Simulation summary

DFT-r2SCAN gives willemite-II Si3N4 in I-43d (remark: doubtful: it includes the strain energy of another functional's geometry) an energy relative to the P63/m structure of 97.61 meV/atom.